First-principles data

Rb7Fe2O8 in P21/c
functional: HSE06
max. abs. magnetic moment per Fe atom (within atomic spheres): 3.02 Bohr magnetons
max. abs. magnetic moment per O atom (within atomic spheres): 0.13 Bohr magnetons